DFT results

Q: What does r²SCAN give for olivine-type Mg2SiS4 (space group Pnma, no. 62)?
A: The maximum zone-center phonon frequency without the nonanalytic correction is 565 1/cm, the Raman shift of the strongest line from 120 to 400 cm⁻¹ is 334 1/cm, the differential Raman cross-section per unit volume of the most intense peak between 120 and 400 cm⁻¹ is 52.8 10⁻⁹ per cm and steradian, the differential Raman cross-section per unit volume summed over all non-LO lines between 120 and 400 cm⁻¹ is 276.8 10⁻⁹ per cm and steradian and the fraction of the full spectrum's integrated Raman intensity due to the strongest line from 120 to 400 cm⁻¹ is 8 %.